Simulation summary

| formula | space group | case | measured | functional | remark | defect formation energy [eV] |
|---|---|---|---|---|---|---|
| HfSn4S6Se4 | P3m1 | neutral vacant S site (site 4 of 6), 45-site supercell, all Δμ = 0 relative to the elemental phases | - | optB88-vdW | doubtful: it includes the strain energy of another functional's geometry | 1.3 |
| Cd4SSe2Te | Pma2 | neutral Te-on-Se antisite (site 2 of 2), 32-site supercell, all Δμ = 0 relative to the elemental phases | - | PET-OMAD-S (machine-learned potential) | - | 0.4 |
| Mn2AuN | R-3m | neutral vacant Mn site, 28-site supercell, all Δμ = 0 relative to the elemental phases | - | MACE-MPA-0 (machine-learned potential) | - | 1.0 |
| Ga8Se5S3 | P3m1 | neutral Se vacancy (site 4 of 5), 48-atom cell, from the pure elements | - | PET-MAD-S 1.6+D3(BJ) (machine-learned potential) | - | 3.1 |
| Ta2Nb4C3 | Cm | neutral vacant Nb site (site 3 of 4), 27-site supercell, all Δμ = 0 relative to the elemental phases | - | HSE06 | doubtful: it includes the strain energy of another functional's geometry | 5.6 |
| Cd2ZnSSe2 | P3m1 | neutral Cd-on-Zn antisite (next to 1 S and 3 Se), 36-site supercell, all Δμ = 0 relative to the elemental phases | - | r²SCAN | - | 0.1 |
| InGa7P7As | Cm | neutral As interstitial, 32-site supercell, all Δμ = 0 relative to the elemental phases | - | BEEF-vdW | doubtful: it includes the strain energy of another functional's geometry | 4.3 |
| Ti5VC3N3 | Pm | neutral vacant N site (next to 5 Ti and 1 V), 24-site supercell, all Δμ = 0 relative to the elemental phases | - | r²SCAN | - | 2.6 |
| Cs2NaLi3As2 | Pm | neutral Li vacancy (next to 3 As, 1 Li and 2 Na), 32-atom cell, from the pure elements | - | LAK | doubtful: it includes the strain energy of another functional's geometry | 1.2 |
| Cd7HgS8 | P3m1 | neutral Hg-on-Cd antisite (site 7 of 7), 48-atom cell, from the pure elements | - | PBEsol | - | 0.9 |
| RhPt2Zn4 | I4/mmm | neutral Pt interstitial, 28-site supercell, all Δμ = 0 relative to the elemental phases | - | PET-OMat-S (machine-learned potential) | doubtful: it relaxed to a cell whose proportions differ from the given one's by over 8% | -0.6 |
| Ga2Al3P5 | I-4m2 | neutral Ga-on-Al antisite (site 2 of 2), 50-site supercell, all Δμ = 0 relative to the elemental phases | - | PBEsol+D3(BJ) | doubtful: it includes the strain energy of another functional's geometry | 0.3 |
| Cs2KCrBr6 | Fm-3m | neutral vacant Br site, 30-site supercell, all Δμ = 0 relative to the elemental phases | - | PBEsol | - | 2.1 |
| Ac2SH4 | R-3m | neutral S vacancy, 49-atom cell, from the pure elements | - | PBEsol | - | 4.7 |
| Co2Ga3 | P-3m1 | neutral Ga-on-Co antisite, gallium-rich, 30 atoms/cell | - | r2SCAN+SOC | doubtful: it includes the strain energy of another functional's geometry | -0.4 |
| Ti5NbAl6 | Immm | neutral Al vacancy (next to 4 Al, 1 Nb and 7 Ti), 36-atom cell, from the pure elements | - | PBEsol | - | 2.9 |
| La8GeSe4S3 | R-3m | neutral vacant Se site (site 1 of 2), 32-site supercell, all Δμ = 0 relative to the elemental phases | - | PBEsol | - | 4.2 |
| Ca4Mg | I4/m | neutral vacant Ca site, calcium-rich, 25 atoms/cell | - | r²SCAN | - | 1.1 |
| Zr4AuSnC2 | P-6m2 | neutral Sn vacancy, 32-atom cell, from the pure elements | - | r2SCAN+SOC | doubtful: it includes the strain energy of another functional's geometry | 2.7 |
| Sc4SeS2 | R-3m | neutral vacant S site, 28-site supercell, all Δμ = 0 relative to the elemental phases | - | r2SCAN+SOC | - | 4.8 |
| CrAu12In3 | P4/mmm | neutral vacant Au site (site 4 of 5), 32-site supercell, all Δμ = 0 relative to the elemental phases | - | r2SCAN+rVV10 | doubtful: it includes the strain energy of another functional's geometry | 0.7 |
| CuAlTiS4 | Imma | neutral Ti-on-Al antisite, 28-site supercell, all Δμ = 0 relative to the elemental phases | - | HSE06 | doubtful: it includes the strain energy of another functional's geometry | -0.9 |
| ZrV4Mo | F-43m | neutral vacant Zr site, 24-site supercell, all Δμ = 0 relative to the elemental phases | - | vdW-DF3-opt2 | doubtful: it includes the strain energy of another functional's geometry | 5.3 |
| LuScZrO5 | Cmc21 | neutral vacant Lu site, 32-site supercell, all Δμ = 0 relative to the elemental phases | - | r²SCAN | - | 14.3 |
| TiAgAl2 | I-4m2 | neutral vacant Al site (site 2 of 2), 36-site supercell, all Δμ = 0 relative to the elemental phases | - | r2SCAN+D3(BJ)-ATM | - | 1.9 |
| Ba2Pd4GaSb3 | P-4m2 | neutral Ga-on-Sb antisite (4-fold site), 30-atom cell, from the pure elements | - | r²SCAN | - | 0.4 |
| Ge11C | C2 | neutral vacant Ge site (site 3 of 6), germanium-rich, 24 atoms/cell | - | r²SCAN | - | 0.8 |
| AgS2 | Pa-3 | neutral vacant S site, sulfur-rich, 24 atoms/cell | - | MACE-MPA-0 (machine-learned potential) | - | 0.8 |
| AA-stacked graphite (C) | - | neutral monovacancy, 72-site supercell, all Δμ = 0 relative to the elemental phases | C (graphite, P63/mmc): vacancy formation energy = 7 eV (for C) | SCC-DFTB+LJ (tight binding) | doubtful: it includes the strain energy of another functional's geometry | 8.3 |
| Ti3Te2 | I4/mmm | neutral vacant Te site, titanium-rich, 45 atoms/cell | - | r2SCAN+D3(BJ) | - | 1.3 |
| MgCo6GaC2 | Fm-3m | neutral vacant Ga site, 40-site supercell, all Δμ = 0 relative to the elemental phases | - | PET-OMat-S (machine-learned potential) | - | 2.5 |
| Cd5HgS4Te2 | P1 | neutral Hg-on-Te antisite (next to 3 Cd and 1 Hg), 24-site supercell, all Δμ = 0 relative to the elemental phases | - | HSE06 | - | 2.2 |